ordered Mg0.25Zn0.75Se (space group P-43m, No. 215), Ni substitutional on Mg, an ordered alloy by DFT (r2SCAN) → unpaired electron number in the q = +1 state 3, unpaired electron number in the q = 0 state 2, unpaired electron number in the q = -1 state 1, Ni site-projected magnetic moment inside the PAW augmentation sphere, defect charge +1 1.50 μB, Ni site-projected magnetic moment inside the PAW augmentation sphere, defect charge 0 1.45 μB, Ni site-projected magnetic moment inside the PAW augmentation sphere, defect charge -1 0.90 μB
Si(001)–Si4O5N2 interface, Si atom (bonded to 1 F at 1.58 Å, 2 O at 1.64 to 1.66 Å and 1 N at 1.76 Å; bonded to the added F; 2.5 Å into the amorphous Si4O5N2 from the interface) at an O vacancy with added 2 F (charge 0; 1.5 Å into the amorphous Si4O5N2 from the interface) in a stack by r2SCAN ΔSCF on HSE06 geometries (remark: atoms' shifts narrowly missed their lab check; one small model of the interface; the frozen core made Si's shifts 12% too large in test molecules) → Si 2p CLS vs. the same atom with the defect absent 0.39 eV
anatase (TiO2), pair made of a N substitutional on O and a N substitutional on O, charge +1, spin 1/2, about Cs symmetry, nucleus: Ti with 4 O at 1.88 to 1.93 Å and 2 N at 1.93 to 2.09 Å, 2.09 Å from the atom with the most spin by hybrid DFT (HSE06) (remark: not checked against measurements; this charge is never the stable one) → ⁴⁷Ti QCC 37.9 MHz, asymmetry parameter η 0.82
hawleyite (CdS), Fe interstitial, with the pure elements as reservoirs by hybrid DFT (HSE06) (remark: a lower state may be missing; a hybrid suits this metal reservoir poorly; not checked against measurements) → formation energy with the Fermi level at midgap 0.05 eV, favored charge state for the Fermi level at the gap center 2 e, defect formation energy at the valence band maximum (q = +2) -2.06 eV, defect formation energy at the valence band maximum (q = +1) -0.27 eV
interstitial O atom in the vicinity of the a-Al2O3/a-InGaZn4O7 interface, 6.4 Å into the amorphous InGaZn4O7 from interface 2, bonded to 3 In at charge 0, bonded to 3 In at charge -2 by hybrid DFT (HSE06) (remark: one site in one model; the defect moves or rebonds away from this site) → net spin magnetic moment in charge state 0 0.00 μB, shortest bond distance from the O atom, to a neighbouring In, charge state 0 2.060 Å, IAO-based partial atomic charge on O at total charge 0 -0.89 e
Ge(110), with one H on each top Ge atom, etch step (*Ge)(*GeH)2GeH + NF2(g) → (*Ge)(*GeH)2Ge• + NHF2(g) (NF2• taking H), 1.36 nm² cell by HSE06-D3(BJ)//r2SCAN+rVV10 (remark: not checked against measurements) → reactant adsorption energy (negative if bound) -0.09 eV, ΣE(isolated products) − ΣE(isolated reactants) -0.16 eV, ΔE (separated reactants → adsorbed products) -0.38 eV, desorption energy of the gas-phase product 0.22 eV
product complex of the gas-phase protonolysis Zr(N(CH3)2)4 + HI → Zr(N(CH3)2)3I + HN(CH3)2, singlet by r2SCAN-D4//ωB97X-D3(BJ) (remark: not checked against measurements) → relative enthalpy at 298 K (vs. separated reactants) -170.3 kJ mol⁻¹
bixbyite In2O3, N substitutional on O, net spin 0 μB at charge +1 and 1 μB at charge 0 by DD-r2SCAN (remark: one charge is never the lowest (negative U); a lower electronic state was found; one vibration describes it poorly; the host also self-traps holes; such barriers missed their lab check, and real ones can be far lower) → ΔEb for hole capture, q = 0 (classical, from potential energy curves along the configuration coordinate) 0.09 eV
gas-phase dissociative ionization e⁻ + SeMe(NHtBu) → SeMe⁺ + NHtBu + 2 e⁻ by ωB97M-V//ωB97X-D3(BJ) (remark: not checked against measurements) → minimum energy thermochemically required for the reaction at 0 K 11.10 eV
HfO2 (polar orthorhombic, No. 29) doped with Y and P on 6.25% and 6.25% of the cation sites respectively, stress-free, one quasi-random Hf28Y2P2O64 cell by HSE06 on r2SCAN+rVV10 geometries (remark: not checked against measurements) → calculated band-gap energy (counting any defect levels) 5.9 eV
wurtzite BeO, B substitutional on Be, net spin 0 μB at charge -3 and 1 μB at charge -4, in a metastable form at charge -3 by hybrid DFT (HSE06) (remark: the same atoms are lower as another defect; an unsure charge correction; such energies were too low in their lab check) → vertical optical ionization energy, electron to the conduction band, initial charge state -4 2.78 eV, vertical emission energy for radiative hole capture at charge state -4 6.79 eV
α-GaN, pair made of a Ca substitutional on Ga and an In substitutional on Ga, charge +1, spin 1, about Cs symmetry, nucleus: N with 4 Ga at 1.93 to 1.95 Å, 2.89 Å from the atom with the most spin, mean of 2 alike by hybrid DFT (HSE06) → p-projected spin magnetization within the atom's PAW sphere 0.050 electrons
shorted metal-ferroelectric-metal structure of Pca2_1 Hf0.5Zr0.5O2(001) with Zr(0001) as top and bottom electrodes, 8 cation planes thick, ordered alloy, hcp Zr strained to fit the film, abrupt single-domain model, polarization counted from cubic fluorite by PBEsol with a finer k-mesh on r2SCAN+rVV10 geometries (remark: the same calculation in r2SCAN+rVV10 missed its lab check; the electrode is strained by up to 6.6%; an electrode reconstructed; includes any change in the interface's bonding) → ferroelectric modulation of the electron barrier height (polarisation away from minus towards the electrode) -0.58 eV
(0001) surface of β-Si3N4 covered with NH2 (6.0 nm⁻²) and NH (6.0 nm⁻²), reaction N-H* + Ta(OEt)5 → N-Ta(OEt)4* + EtOH (first ligand exchange), 1.50 nm² cell by transition-state theory on r2SCAN+rVV10 (remark: this method missed its lab check on barriers; the products lie above the transition state) → log10 of the rate constant (s⁻¹) for reaction from the adsorbed state at 100 °C 2.5, log10 of the rate constant (s⁻¹) for reaction from the adsorbed state at 200 °C 4.7, log10 of the rate constant (s⁻¹) for reaction from the adsorbed state at 300 °C 6.1, log10 of the rate constant (s⁻¹) for reaction from the adsorbed state at 400 °C 7.1
amorphous In-Ga-Zn-O (In:Ga:Zn = 1:1:4), O atom (bonded to 2 Ga and 1 Zn; 3.97 Å from the defect) at an O vacancy (charge 0; the missing O was bonded to 3 Zn; nearest metals Zn at 1.6 Å, Zn at 1.7 Å, Zn at 2.1 Å, Zn at 3.0 Å and Zn at 3.0 Å) by LAK on r2SCAN geometries (remark: such values missed their lab check; a learned potential made the glass) → electric quadrupole coupling constant C_Q of the O-17 nucleus 4.01 MHz
beta-Ga2O3, Ca substitutional on Ga, charge +1, spin 1, on the Ga site with 6 O at a mean 2.00 Å, about C1 symmetry, nucleus: Ga with 4 O at 1.81 to 1.91 Å, 1.91 Å from the atom with the most spin by PBEsol on HSE06 geometries (remark: the isotropic part lacks core polarization) → isotropic hyperfine parameter a(⁶⁹Ga) -29.6 MHz, axial hyperfine coupling constant b of ⁶⁹Ga (with A∥ = a + 2b) 0.79 MHz